Calculated properties

| compound | symmetry | system | method | remark | surface formation energy [J/m²] |
|---|---|---|---|---|---|
| ordered ZnS0.5Se0.5 | R3m | (11-20) surface, 5.8 Å film | LDA | doubtful: it includes the strain energy of another functional's geometry | 0.6 |